Calculated properties

Within PBE+D3(BJ), a neutral Sn vacancy (site 2 of 2) in PbSn3O8 (Cmmm) (24-atom cell) is found to have a net spin moment of the cell of 4 μB and a largest spin moment on one atom of 0.595 μB.

A neutral boron vacancy in calcite-type indium(III) borate (calculated in a cell of 40 atoms) was studied in r²SCAN, where its net spin moment of the cell equals 3 μB and its largest spin moment on one atom equals 0.878 μB.

A neutral Se vacancy (next to 1 Hf and 2 Zr) in a sheet of Hf2ZrS3Se3 (27-atom cell) was studied in GGA-PBEsol, where its height between the outermost atoms equals 3.199 Å, its mean outward shift of the defect site's first shell of neighbours equals 0.325 Å and its largest shift of a host atom equals 0.330 Å.

Al1 Co3 Fe2 (P4/mmm, no. 123) was studied in PET-OMat-S (machine-learned potential) (remark: without LO-TO splitting), where its top optical phonon equals 341 cm⁻¹.